DFT results

## MgCdS2 (space group P-4m2)
HSE06 results
formation energy: -1.17 eV/atom

## LiNbO3-type lithium tantalate
G0W0 from r2SCAN results
complexity factor of the electrons by G0W0: 2.6
electron mass by G0W0, in the lightest direction: 0.87 mₑ
electron mass by G0W0, in the heaviest direction: 2.48 mₑ
assured complexity factor of the electrons by G0W0: 2.2
assured density-of-states mass of the electrons by G0W0: 2.67 mₑ

## ilmenite-type magnesium metagermanate (space group R-3), temperature: 300, grain: 20, mass of: Mg, mass: 65.4
Boltzmann equation in r2SCAN, with Mg's mass set to 65.4 results
mean lattice thermal conductivity at 300 K by the Boltzmann equation in r2SCAN, with one element's mass changed: 15.29 W/(m K)
lattice thermal conductivity in its best direction at 300 K by the Boltzmann equation in r2SCAN, with one element's mass changed: 16.00 W/(m K)
lattice thermal conductivity in its worst direction at 300 K by the Boltzmann equation in r2SCAN, with one element's mass changed: 13.87 W/(m K)
ratio of the best direction's lattice thermal conductivity to the worst's at 300 K by the Boltzmann equation in r2SCAN, with one element's mass changed: 1.15
mean lattice thermal conductivity with one isotope of each element at 300 K by the Boltzmann equation in r2SCAN, with one element's mass changed: 15.76 W/(m K)
mean width of the phonons, as a share of their frequency, at 300 K by the Boltzmann equation in r2SCAN, with one element's mass changed: 1.30 %

## AcSi₃ (space group P6₃/mmc)
isotropic Eliashberg theory in r2SCAN results
superconducting temperature by isotropic Eliashberg theory: 3.4 K

## Cd5SeS4 (space group R3m)
HSE06 results
net magnetic moment: 0.00 μB/atom

## Mg₃Pd₄Au (space group Pmmm)
r2SCAN results
bulk modulus: 122 GPa

## Sn₃Te₄ (space group Pm-3m)
r2SCAN results
density: 6.19 g/cm³
energy above competing phases: 152 meV/atom
cohesive energy: 2.78 eV/atom
states at Fermi level: 1.03 per eV per atom

## Li2CeAs2 (space group P-3m1), temperature: 300
HSE06 results
lattice thermal conductivity along c at 300 K by the Boltzmann equation in HSE06: 7.20 W/(m K)

## MgZn₄S₅ (space group P3m1), (10-10)-oriented surface
r2SCAN results
surface energy: 0.52 J/m2

## CuCd₂BSe₄ (space group I-4), temperature: 300, mass of: Cd, mass: 200.6
Boltzmann equation in r2SCAN, with Cd's mass set to 200.6 results
share of the lattice thermal conductivity that is tunnelling between modes at 300 K by the Boltzmann equation in r2SCAN, with one element's mass changed: 2.91 %
share of the heat-carrying phonons' scattering that is by four-phonon collisions at 300 K by the Boltzmann equation in r2SCAN, with one element's mass changed: 13.9 %
free path beyond which half of the heat is carried at 300 K by the Boltzmann equation in r2SCAN, with one element's mass changed: 121.4 nm
lattice thermal conductivity along a at 300 K by the Boltzmann equation in r2SCAN, with one element's mass changed: 2.66 W/(m K)
lattice thermal conductivity along b at 300 K by the Boltzmann equation in r2SCAN, with one element's mass changed: 2.66 W/(m K)
lattice thermal conductivity along c at 300 K by the Boltzmann equation in r2SCAN, with one element's mass changed: 2.09 W/(m K)

## CaLaMgTaO₆ (space group P2₁)
r2SCANh results
computed least direct gap: 5.82 eV
computed band gap with spin-orbit coupling: 5.73 eV
density: 6.50 g/cm³
energy above competing phases: -27 meV/atom

## Cu₂InAlSe₄ (space group I-4)
Boltzmann equation in the hybrid HSE06 results
share of the lattice thermal conductivity that is tunnelling between modes at 300 K by the Boltzmann equation in HSE06: 2.26 %
ratio of the best direction's lattice thermal conductivity to the worst's at 300 K by the Boltzmann equation in HSE06: 1.07
lattice thermal conductivity in its worst direction at 300 K by the Boltzmann equation in HSE06: 4.79 W/(m K)
mean width of the phonons, as a share of their frequency, at 300 K by the Boltzmann equation in HSE06: 2.59 %
mean lattice thermal conductivity in HSE06 at 300 K: 4.9 W/(m K)

## α-cadmium chromate
r2SCAN+rVV10 results
formation energy: -1.74 eV/atom

## Cu (copper) (space group Fm-3m), (111)-oriented surface
PBEsol results
surface energy: 1.67 J/m2
expt.: Cu (Fm-3m): mean surface energy 1.67 J/m² (near melting point)

## MgBe₂P₂ (space group P-3m1)
G0W0 from HSE06 with spin-orbit coupling results
inversion energy by G0W0 (negative if inverted): 4.06 eV
margin of the class by G0W0: 4.06 eV

## KNi₃(PO₄)(P₂O₇) (space group P2₁/c)
r2SCAN+U with the gap of HSE06, with independent particles results
film's extinction coefficient k at 248 nm: 0.00
film's refractive index n at 248 nm: 1.86